Simulation summary

OSiY in #166 was studied in GGA-PBEsol, where its incompressibility equals 104 GPa.

Within r2SCAN+U, KMn₂O₁₂P₃ in #167 (element: O) is found to have a surface oxygen vacancy formation energy of -0.31 eV.

B₈Pb₂Zr₅ in #166 was studied in r2SCAN meta-GGA, where its volume per atom equals 13.5 Å³ per atom.

Within r2SCAN+rVV10, BO₃PSr₃ in #194 is found to have an incompressibility of 63 GPa.

As₂₀BiGa₁₉ in #82 was studied in r2SCANh, where its density ρ equals 5.42 g/cm^3.

A (211) slab of AlFe₄SbTi₂ in #123 (spin polarisation off) was studied in r2SCAN meta-GGA, where its surface energy per unit area equals 2.91 J m-2.

AsLi₈N₇Zr₄ in #156 was studied in r2SCAN meta-GGA, where its theoretical band gap equals 1.10 eV.

nickel diiodate in #205 was studied in r2SCAN+U, where its incompressibility equals 35 GPa.